Simulation summary

[DFT-LDA] HfTiN2 (space group P-6m2) (remark: doubtful): mean Fermi velocity = 4.348 10⁵ m/s
[DFT-LDA] TaWS4 (space group No. 187), biaxial ε∥ = +3%, (0001) plane: density of states within about 0.2 eV of the Fermi level = 0.412 states/eV per atom, energy relative to the unstrained cell = 28.27 meV/atom, mean in-plane stress, positive in tension = 8.279 GPa